Task: estimate the PBE0-D4//rev-vdW-DF2 result for solid Ti(C7H7)(C5H5) (C7H7 has SMILES C1=CC=C[CH-]C=C1) (molecular crystal, space group Pnma, 4 formula units per primitive cell, hypothetical packing copied from the Zr analogue) (remark: the same calculation in rev-vdW-DF2 missed its lab check on differences between like compounds).
Answer: static sublimation energy (no vibrations) 89.0 kJ/mol, sublimation enthalpy at 298 K 82.9 kJ/mol and D4 dispersion part of the static sublimation energy 87.6 kJ/mol

Q: What does PBE0-D4//rev-vdW-DF2 give for solid Sn(C7H5O2)2 (C7H5O2 has SMILES O=c1cccccc1[O-]) (molecular crystal, space group P-1, 2 formula units per primitive cell) (remark: the same calculation in rev-vdW-DF2 missed its lab check on differences between like compounds)?
A: The static sublimation energy (no vibrations) is 143.4 kJ/mol, the sublimation enthalpy at 298 K (estimated as the static energy minus 2RT) is 138.4 kJ/mol and the D4 dispersion part of the static sublimation energy is 142.0 kJ/mol.

Q: What does r2SCAN-D4//rev-vdW-DF2 give for the sublimation Ga2(NEt2)2H4(s) → Ga2(NEt2)2H4(g) (molecular crystal, space group P21/c, 2 formula units per primitive cell, hypothetical packing copied from the Al analogue) (remark: the same calculation in rev-vdW-DF2 missed its lab check on differences between like compounds)?
A: The static sublimation energy (no vibrations) is 84.1 kJ/mol, the sublimation enthalpy at 298 K (estimated as the static energy minus 2RT) is 79.1 kJ/mol and the D4 dispersion part of the static sublimation energy is 57.0 kJ/mol.

Q: What does r2SCAN+rVV10//rev-vdW-DF2 give for solid Mo(C5H5)(CF3)(CO)3 (CF3 has SMILES F[C-](F)F) (molecular crystal, space group P1, 1 formula unit per primitive cell) (remark: the same calculation in rev-vdW-DF2 missed its lab check on differences between like compounds)?
A: The static sublimation energy (no vibrations) is 104.3 kJ/mol and the sublimation enthalpy at 298 K is 99.3 kJ/mol.

Task: estimate the r2SCAN-D4//rev-vdW-DF2 result for solid Zn(tmeda)(C3H9SeSi)2 (C3H9SeSi has SMILES C[Si](C)(C)[Se-]) (molecular crystal, space group P21/c, 4 formula units per primitive cell, an ordered model of a disordered crystal) (remark: the same calculation in rev-vdW-DF2 missed its lab check on differences between like compounds).
Answer: static sublimation energy (no vibrations) 127.5 kJ/mol, sublimation enthalpy at 298 K (estimated as the static energy minus 2RT) 122.5 kJ/mol and D4 dispersion part of the static sublimation energy 74.0 kJ/mol

Q: What does r2SCAN+rVV10//rev-vdW-DF2 give for solid Ga(iPr-amd)3 (molecular crystal, space group R3, 1 formula unit per primitive cell, hypothetical packing copied from the In analogue, an ordered model of a disordered crystal) (remark: the same calculation in rev-vdW-DF2 missed its lab check on differences between like compounds)?
A: The static sublimation energy (no vibrations) is 150.8 kJ/mol and the sublimation enthalpy at 298 K is 147.4 kJ/mol.

Q: What does rev-vdW-DF2 give for the sublimation 1/2 In2(NMe2)4(Me)2(s) → InC5H15N2(g) (molecular crystal, space group P21/c, 4 formula units per primitive cell, hypothetical packing copied from the Ga analogue, an ordered model of a disordered crystal) (remark: this method missed its lab check on differences between like compounds; the real compound may be bridged, and far less volatile; this functional's sublimation energies depend on the pseudopotentials)?
A: The static sublimation energy (no vibrations) is 147.7 kJ/mol and the sublimation enthalpy at 298 K (estimated as the static energy minus 2RT) is 142.8 kJ/mol.

Q: What does r2SCAN-D4//rev-vdW-DF2 give for solid Zr(C7H13N2)2(NEt2)2 (C7H13N2 has SMILES CN=C(C)C=C(C)[N-]C) (molecular crystal, space group P21/c, 4 formula units per primitive cell) (remark: the same calculation in rev-vdW-DF2 missed its lab check on differences between like compounds)?
A: The static sublimation energy (no vibrations) is 130.0 kJ/mol, the sublimation enthalpy at 298 K (estimated as the static energy minus 2RT) is 125.0 kJ/mol and the D4 dispersion part of the static sublimation energy is 91.1 kJ/mol.

Task: estimate the r2SCAN-D4//rev-vdW-DF2 result for the sublimation Ga2(OSiMe3)2Cl4(s) → Ga2(OSiMe3)2Cl4(g) (molecular crystal, space group P21/c, 2 formula units per primitive cell, hypothetical packing copied from the Al analogue) (remark: the same calculation in rev-vdW-DF2 missed its lab check on differences between like compounds).
Answer: static sublimation energy (no vibrations) 98.7 kJ/mol, sublimation enthalpy at 298 K 94.0 kJ/mol and D4 dispersion part of the static sublimation energy 66.7 kJ/mol

Task: estimate the r2SCAN-D4//rev-vdW-DF2 result for the sublimation 1/2 Al2(C2H6NO)2(Et)4(s) → AlC6H16NO(g) (C2H6NO has SMILES NCC[O-]) (molecular crystal, space group P21/c, 2 formula units per primitive cell) (remark: the same calculation in rev-vdW-DF2 missed its lab check on differences between like compounds).
Answer: static sublimation energy (no vibrations) 154.8 kJ/mol and sublimation enthalpy at 298 K 149.5 kJ/mol

Task: estimate the PBE0-D4//rev-vdW-DF2 result for the sublimation Cu3(C5H4F3N2)3(s) → Cu3(C5H4F3N2)3(g) (C5H4F3N2 has SMILES Cc1cc(C(F)(F)F)n[n-]1) (molecular crystal, space group Cc, 2 formula units per primitive cell) (remark: the same calculation in rev-vdW-DF2 missed its lab check on differences between like compounds).
Answer: static sublimation energy (no vibrations) 169.9 kJ/mol, sublimation enthalpy at 298 K (estimated as the static energy minus 2RT) 165.0 kJ/mol and D4 dispersion part of the static sublimation energy 182.0 kJ/mol

Task: estimate the r2SCAN+rVV10//rev-vdW-DF2 result for the sublimation 1/4 Zn4(C5H9O)4(Et)4(s) → ZnC7H14O(g) (C5H9O has SMILES [O-]C1CCCC1) (molecular crystal, space group P21, 2 formula units per primitive cell) (remark: the same calculation in rev-vdW-DF2 missed its lab check on differences between like compounds).
Answer: static sublimation energy (no vibrations) 186.4 kJ/mol and sublimation enthalpy at 298 K (estimated as the static energy minus 2RT) 181.5 kJ/mol

Task: estimate the rev-vdW-DF2 result for the sublimation Cu2(C10H21N2O)2(s) → Cu2(C10H21N2O)2(g) (C10H21N2O has SMILES CC(C)N=C([N-]C(C)C)OC(C)C) (molecular crystal, space group P21/c, 4 formula units per primitive cell, an ordered model of a disordered crystal) (remark: this method missed its lab check on differences between like compounds; this functional's sublimation energies depend on the pseudopotentials).
Answer: static sublimation energy (no vibrations) 146.4 kJ/mol, sublimation enthalpy at 298 K (estimated as the static energy minus 2RT) 141.4 kJ/mol, energy to separate the crystal into unrelaxed molecules 159.3 kJ/mol and energy change of a free molecule on relaxing from its shape in the crystal -12.9 kJ/mol

Task: estimate the r2SCAN+rVV10//rev-vdW-DF2 result for the sublimation 1/2 Ga2(C4H7O3)2(Me)4(s) → GaC6H13O3(g) (C4H7O3 has SMILES COC(=O)C(C)[O-]) (molecular crystal, space group P21/c, 2 formula units per primitive cell) (remark: the same calculation in rev-vdW-DF2 missed its lab check on differences between like compounds).
Answer: static sublimation energy (no vibrations) 139.0 kJ/mol and sublimation enthalpy at 298 K 131.7 kJ/mol

Task: estimate the r2SCAN-D4//rev-vdW-DF2 result for the sublimation Zn2(C10H14NO)2(Et)2(s) → Zn2(C10H14NO)2(Et)2(g) (C10H14NO has SMILES Cc1cccc(CC(C)(C)[O-])n1) (molecular crystal, space group P1, 1 formula unit per primitive cell) (remark: the same calculation in rev-vdW-DF2 missed its lab check on differences between like compounds).
Answer: static sublimation energy (no vibrations) 155.1 kJ/mol, sublimation enthalpy at 298 K (estimated as the static energy minus 2RT) 150.1 kJ/mol and D4 dispersion part of the static sublimation energy 101.4 kJ/mol

Task: estimate the PBE0-D4//rev-vdW-DF2 result for solid Zr(C4H9Se)2(C5H5)2 (C4H9Se has SMILES CC(C)(C)[Se-]) (molecular crystal, space group P41212, 4 formula units per primitive cell) (remark: the same calculation in rev-vdW-DF2 missed its lab check on differences between like compounds).
Answer: static sublimation energy (no vibrations) 123.8 kJ/mol, sublimation enthalpy at 298 K 118.2 kJ/mol and D4 dispersion part of the static sublimation energy 122.2 kJ/mol

Q: What does r2SCAN+rVV10//rev-vdW-DF2 give for solid-phase Ho(C$_5$H$_5$)$_3$ (molecules joined by long bonds, space group P21/c, 8 formula units per primitive cell) (remark: the same calculation in rev-vdW-DF2 missed its lab check on differences between like compounds)?
A: The static sublimation energy (no vibrations) is 137.5 kJ/mol and the sublimation enthalpy at 298 K (estimated as the static energy minus 2RT) is 132.6 kJ/mol.

Task: estimate the r2SCAN+rVV10//rev-vdW-DF2 result for the sublimation Al2(NEt2)2(tBu)2H2(s) → Al2(NEt2)2(tBu)2H2(g) (molecular crystal, space group P21/c, 2 formula units per primitive cell, hypothetical packing copied from the Ga analogue) (remark: the same calculation in rev-vdW-DF2 missed its lab check on differences between like compounds).
Answer: static sublimation energy (no vibrations) 121.4 kJ/mol and sublimation enthalpy at 298 K (estimated as the static energy minus 2RT) 116.4 kJ/mol

Q: What does r2SCAN+rVV10//rev-vdW-DF2 give for the sublimation 1/2 Al2(StBu)6(s) → AlC12H27S3(g) (molecular crystal, space group P-1, 1 formula unit per primitive cell, an ordered model of a disordered crystal) (remark: the same calculation in rev-vdW-DF2 missed its lab check on differences between like compounds)?
A: The static sublimation energy (no vibrations) is 176.2 kJ/mol and the sublimation enthalpy at 298 K (estimated as the static energy minus 2RT) is 171.3 kJ/mol.

Task: estimate the rev-vdW-DF2 result for the sublimation 1/2 Zn2(C9H18NO)2(Et)2(s) → ZnC11H23NO(g) (C9H18NO has SMILES CC1(C)CCCC(C)(C)N1[O-]) (molecular crystal, space group C2/c, 2 formula units per primitive cell) (remark: this method missed its lab check on differences between like compounds; this functional's sublimation energies depend on the pseudopotentials).
Answer: static sublimation energy (no vibrations) 125.8 kJ/mol and sublimation enthalpy at 298 K (estimated as the static energy minus 2RT) 120.9 kJ/mol

Task: estimate the PBE0-D4//rev-vdW-DF2 result for solid Ru(C14H24OSi2)(CO)3 (C14H24OSi2 has SMILES C[Si](C)(C)C1=C2CCCC2=C([Si](C)(C)C)C1=O) (molecular crystal, space group P212121, 4 formula units per primitive cell) (remark: the same calculation in rev-vdW-DF2 missed its lab check on differences between like compounds).
Answer: static sublimation energy (no vibrations) 109.4 kJ/mol, sublimation enthalpy at 298 K (estimated as the static energy minus 2RT) 104.5 kJ/mol and D4 dispersion part of the static sublimation energy 116.7 kJ/mol

Q: What does PBE0-D4//rev-vdW-DF2 give for solid Ru(C5H7O3)3 (C5H7O3 has SMILES COC(=O)C=C(C)[O-]) (molecular crystal, space group P-1, 2 formula units per primitive cell, hypothetical packing copied from the Al analogue) (remark: the same calculation in rev-vdW-DF2 missed its lab check on differences between like compounds)?
A: The static sublimation energy (no vibrations) is 133.9 kJ/mol, the sublimation enthalpy at 298 K (estimated as the static energy minus 2RT) is 128.9 kJ/mol and the D4 dispersion part of the static sublimation energy is 135.6 kJ/mol.

Q: What does r2SCAN-D4//rev-vdW-DF2 give for solid In(Me)3 (molecular crystal, space group R3) (remark: the same calculation in rev-vdW-DF2 missed its lab check on differences between like compounds)?
A: The static sublimation energy (no vibrations) is 73.6 kJ/mol, the sublimation enthalpy at 298 K is 65.7 kJ/mol and the D4 dispersion part of the static sublimation energy is 23.5 kJ/mol.

Q: What does rev-vdW-DF2 give for solid Sn4(C5H2F6O4)2 (C5H2F6O4 has SMILES [O-]C([O-])(CC([O-])([O-])C(F)(F)F)C(F)(F)F) (molecular crystal, space group I41/a, 2 formula units per primitive cell) (remark: this method missed its lab check on differences between like compounds; this functional's sublimation energies depend on the pseudopotentials)?
A: The static sublimation energy (no vibrations) is 131.8 kJ/mol, the sublimation enthalpy at 298 K (estimated as the static energy minus 2RT) is 126.9 kJ/mol, the energy to separate the crystal into unrelaxed molecules is 138.1 kJ/mol and the energy change of a free molecule on relaxing from its shape in the crystal is -6.3 kJ/mol.